## Mn5WTa4 [P4/mmm, No. 123]
PET-OMat-S (machine-learned potential) results
elastic stiffness constant C44: 89.61 GPa
Voigt-Reuss-Hill Poisson ratio ν_VRH: 0.302
speed of sound (longitudinal, polycrystalline): 5.196 km s⁻¹
transverse sound velocity vt of the polycrystalline aggregate: 2.765 km s⁻¹
Debye temperature derived from elastic moduli: 380.2 K

## ZnCa2NSb [P4/mmm, No. 123]
PET-OMAD-S (machine-learned potential) results
elastic stiffness constant C44: 65.40 GPa
Voigt-Reuss-Hill Poisson ratio ν_VRH: 0.197
speed of sound (longitudinal, polycrystalline): 5.467 km s⁻¹
transverse sound velocity vt of the polycrystalline aggregate: 3.358 km s⁻¹
Debye temperature derived from elastic moduli: 410.9 K

## WTaN [P4/nmm, No. 129]
SevenNet-0 (machine-learned potential) results
elastic stiffness constant C44: 113.4 GPa
Voigt-Reuss-Hill Poisson ratio ν_VRH: 0.346
speed of sound (longitudinal, polycrystalline): 5.166 km s⁻¹
transverse sound velocity vt of the polycrystalline aggregate: 2.508 km s⁻¹
Debye temperature derived from elastic moduli: 360.6 K

## Ni4Co3Fe [R3m, No. 160]
MEAM (force field) results
elastic stiffness constant C44: 75.48 GPa
Voigt-Reuss-Hill Poisson ratio ν_VRH: 0.318
speed of sound (longitudinal, polycrystalline): 6.091 km s⁻¹
transverse sound velocity vt of the polycrystalline aggregate: 3.144 km s⁻¹
Debye temperature derived from elastic moduli: 469.8 K

## CdLiRbSe2 [I-4m2, No. 119]
PET-OMAD-S (machine-learned potential) results
elastic stiffness constant C44: 8.69 GPa
Voigt-Reuss-Hill Poisson ratio ν_VRH: 0.269
speed of sound (longitudinal, polycrystalline): 2.990 km s⁻¹
transverse sound velocity vt of the polycrystalline aggregate: 1.681 km s⁻¹
Debye temperature derived from elastic moduli: 187.8 K

## In3CuIr2Mg3 [P-62m, No. 189]
PBEsol results
elastic stiffness constant C44: 44.39 GPa
Voigt-Reuss-Hill Poisson ratio ν_VRH: 0.312
speed of sound (longitudinal, polycrystalline): 4.223 km s⁻¹
transverse sound velocity vt of the polycrystalline aggregate: 2.209 km s⁻¹
Debye temperature derived from elastic moduli: 283.6 K

## AgScY2 [P4/mmm, No. 123]
SevenNet-0 (machine-learned potential) results
elastic stiffness constant C44: 15.29 GPa
Voigt-Reuss-Hill Poisson ratio ν_VRH: 0.395
speed of sound (longitudinal, polycrystalline): 3.921 km s⁻¹
transverse sound velocity vt of the polycrystalline aggregate: 1.633 km s⁻¹
Debye temperature derived from elastic moduli: 183.0 K

## TiCu2Li2S4 [I-42m, No. 121]
MACE-MPA-0 (machine-learned potential) results
elastic stiffness constant C44: 15.30 GPa
Voigt-Reuss-Hill Poisson ratio ν_VRH: 0.272
speed of sound (longitudinal, polycrystalline): 4.694 km s⁻¹
transverse sound velocity vt of the polycrystalline aggregate: 2.628 km s⁻¹
Debye temperature derived from elastic moduli: 324.5 K